Simulation summary

compound; space group; theory; energy given off on taking up solid Mg [eV per Mg atom]; mass that the first step takes up as Mg [%]
Ta₆CN₂; P312; r2SCAN+rVV10; 0.00; 0.0